Calculations on hexagonal LaZn5(11-21)/cubic beryllium sulfide (100) with r2SCAN+rVV10 (remark: this method failed a lab check: work of separation) yield an ideal work of separation (W_sep) of 1.45 J/m2. With r2SCAN+rVV10, we obtain for orthorhombic sodium tetrafluoroaluminate (010)/orthorhombic Y3TaO7(100) an ideal work of separation (W_sep) of 0.883 J/m2, a minimum atom–atom distance between film and substrate of 2.21 Å and an interface dipole of -0.0551 eV.